At the GW (G0W0 from r2SCAN) level, diboron trioxide-I shows a calculated band-gap energy of 10.30 eV. In the lab, it shows a band gap of 9.0 eV (α, hexagonal).

According to r2SCAN+rVV10, a (001)-oriented HfHO surface (space group P-4m2, #115) has a specific surface energy of 1.86 J m-2.

According to r2SCAN, silicon(IV) oxide (space group P2/m, #10) has a K0 of 222 GPa. When SiO2 (amorphous) is measured, the bulk modulus is 36 GPa (adiabatic).

According to r2SCAN+rVV10, AuWSe3 (space group P-1) has a cell volume per atom of 22.8 Å3/atom.